Calculations on a CO adlayer on the Al-terminated γ-TiAl(110) surface (lateral cell area: 1.37 nm²) with rev-vdW-DF2 yield a work function (17.5 per nm²) of 5.09 eV and a mean Bader charge per adsorbate (17.5 per nm²) of -0.69 e.
With rev-vdW-DF2, we obtain for an adlayer of Cp on Cu(111) (0.9 nm² cell) a work function (1.1 per nm²) of 4.28 eV, a mean Bader charge per adsorbate (1.1 per nm²) of -0.28 e, a work function (2.2 per nm²) of 4.02 eV, a mean Bader charge per adsorbate (2.2 per nm²) of -0.35 e, a work function (3.3 per nm²) of 4.13 eV and a mean Bader charge per adsorbate (3.3 per nm²) of -0.37 e.
With RPBE//r2SCAN+rVV10, we obtain for initially bare CoSi2(111), ending in a Si-Co-Si trilayer, after adsorbing 24.6 H per nm² (A = 1.10 nm² per surface cell) (remark: a rebuilt layer, which a real surface needn't reach) a work function of 4.48 eV and a change in work function from the unmodified surface of -0.57 eV.
Calculations on a freestanding 0.96-nm-thick (100)-oriented thin film of Ir (Fm-3m) (5-atomic-layer-thick film) with r²SCAN (remark: this method missed its lab check on elements' work functions) yield a work function of 5.65 eV.
With rev-vdW-DF2, we obtain for Br overlayer of adatoms on Si-terminated TaSi2(10-12) (lateral cell area: 1.53 nm²) (remark: the surface itself rearranges; may be far too high, as forms that rebuild the surface were set aside) a work function (9.8 per nm²) of 5.15 eV, a mean Bader charge per adsorbate (9.8 per nm²) of -0.53 e, a work function (10.5 per nm²) of 5.18 eV and a mean Bader charge per adsorbate (10.5 per nm²) of -0.54 e.
Calculations on NH on RhAl(110) with mixed Al/Rh termination (lateral cell area: 1.01 nm²) with rev-vdW-DF2 (remark: the surface itself rearranges) yield a work function (8.9 per nm²) of 3.40 eV, a mean Bader charge per adsorbate (8.9 per nm²) of -1.34 e, a work function (9.9 per nm²) of 3.34 eV, a mean Bader charge per adsorbate (9.9 per nm²) of -1.27 e, a work function (11.9 per nm²) of 3.13 eV and a mean Bader charge per adsorbate (11.9 per nm²) of -1.22 e.
With r²SCAN, we obtain for a freestanding 0.62-nm-thick (111)-oriented thin film of NiSi2 (Fm-3m) (6 atomic layers, Si termination top and bottom, bulk-truncated d_12(Si–Ni) = 0.78 Å, ordered F adatoms (8 nm⁻²) on the top face only) (remark: this method missed its lab check on elements' work functions) a work function (mean of the top and bottom faces) of 6.15 eV.
Calculations on Cl-adsorbed TiN(100) (θ = 8.4 Cl/nm², initially adsorbate-free surface) (A = 0.71 nm² per surface cell) with RPBE//r2SCAN+rVV10 yield a work function of 5.89 eV and a change in work function from the unmodified surface of 3.25 eV.
Calculations on a free-standing 1.05 nm diameter [0001] nanowire of Co (P63/mmc) (33 atoms per repeat) with r2SCAN on rescaled PBEsol geometries (remark: this method missed its lab check on elements' work functions) yield a work function of 4.44 eV.
Calculations on a coherently strained Ni film on fcc-Co(100) (3 atomic layers) with r2SCAN+rVV10 yield a work function of 5.05 eV, a shortest distance from the first layer to substrate Co of 2.46 Å, a Bader charge per atom of the first layer of -0.08 e, a magnitude of the top layer's Hirshfeld spin moment per atom of 0.79 μB and a top layer's d-band centre relative to the Fermi level of -1.69 eV.
With r2SCAN+rVV10, we obtain for pseudomorphic Mo on Au(111) (3 monolayers) a work function of 4.54 eV, a shortest distance from the first layer to substrate Au of 2.82 Å, a Bader charge per atom of the first layer of 0.30 e, a magnitude of the top layer's Hirshfeld spin moment per atom of 0.00 μB and a top layer's d-band centre relative to the Fermi level of -0.14 eV.
Calculations on pseudomorphic Rh on Nb(110) (1 monolayer) with r2SCAN+rVV10 yield a work function of 4.50 eV, a shortest distance from the first layer to substrate Nb of 2.57 Å, a Bader charge per atom of the first layer of -0.56 e, a magnitude of the top layer's Hirshfeld spin moment per atom of 0.00 μB and a top layer's d-band centre relative to the Fermi level of -1.55 eV.